Computed values

We ran revPBE+D3(BJ) on monoclinic SiGeN2O (No. 9) (remark: doubtful: it includes the strain energy of another functional's geometry) and found that its formation energy referenced to the Cmc21 phases of Ge2N2O and Si2N2O is 2.318 meV atom⁻¹.